| crystal | space group | system | method | remark | result |
|---|---|---|---|---|---|
| La2Y3GaSe4 | Cm | - | GGA-PBEsol | - | mean distance from La to its 6 nearest neighbours 2.972 Å; mean distance from Y to its 6 nearest neighbours 2.912 Å |
| YRhGa | Pnma | neutral Ga-on-Rh antisite, 24-atom cell, from the pure elements | HSE06 | doubtful: it includes the strain energy of another functional's geometry | defect formation energy 0.89 eV |